CaHg3 (P63/mmc): theory against experiment

### Formation energy
| source | value | notes |
|---|---|---|
| r2SCAN+rVV10 | -0.457 eV/atom | calculated |
| r2SCAN | -0.435 eV/atom | calculated |
| lab | -180 kJ/mol, or -0.466 eV/atom | formation enthalpy, 298 K, Knudsen effusion mass spectrometry |

### Band gap
| source | value | notes |
|---|---|---|
| r2SCAN+rVV10 | 0.00 eV | calculated |
| r2SCAN | 0.00 eV | calculated |
| lab | 0 eV | hP8 (Ni3Sn type), a metal, no gap |